DFT results

r²SCAN with semicore states run on InGaZnO4 in a low-density amorphous state at 4.75 g/cm³, O atom (bonded to 1 Ga and 2 Zn at 1.82 to 1.94 Å), defect-free quenched configuration #8 (remark: such values missed their lab check; a learned potential made the glass) finished: C_Q(¹⁷O) = 3.77 MHz